1. Y2Cu16Al (R3m): DFT-r2SCAN formation enthalpy -0.15 eV atom⁻¹
2. Cu12AuO4(PO4)3 (No. 8): DFT-r2SCAN formation enthalpy -1.04 eV atom⁻¹
3. TiN: r2SCAN+rVV10 formation enthalpy -2.02 eV atom⁻¹; vs measured: formation enthalpy = -332.2 kJ/mol (rock-salt, 298 K)
4. Hf2(CN2)N2 (P-3m1): DFT-HSE06 formation enthalpy -1.17 eV atom⁻¹
5. TlHgAsS3 (Cmce): r2SCAN+rVV10 formation enthalpy -0.30 eV atom⁻¹
6. Ca26CrF54 (No. 71): DFT-r2SCAN formation enthalpy -4.19 eV atom⁻¹
7. Sc4Ni3Rh (Pmmm): DFT-r2SCAN formation enthalpy -0.61 eV atom⁻¹
8. Ni12Pd12Si24C (No. 6), spin-paired calculation: DFT-r2SCAN formation enthalpy -0.41 eV atom⁻¹
9. LiNb36B24 (No. 83), spin-paired calculation: DFT-r2SCAN formation enthalpy -0.60 eV atom⁻¹
10. Ca2Cd2Te3Se (No. 5): r2SCAN+rVV10 formation enthalpy -1.10 eV atom⁻¹
11. SbSiTe3 (No. 148): r2SCAN+D4 formation enthalpy -0.14 eV atom⁻¹
12. NaNd(CO3)2 (No. 26): DFT-r2SCAN formation enthalpy -2.26 eV atom⁻¹
13. Eu2Zn2As3 (C2/m): r2SCAN+rVV10 formation enthalpy -0.99 eV atom⁻¹
14. Ca3SbAs (No. 59): r2SCAN+rVV10 formation enthalpy -1.30 eV atom⁻¹
15. MnBe16Sn7Ge8As32 (No. 81): DFT-r2SCAN formation enthalpy -0.22 eV atom⁻¹
16. PbZnSiO4 (Pna21): DFT-r2SCAN formation enthalpy -2.17 eV atom⁻¹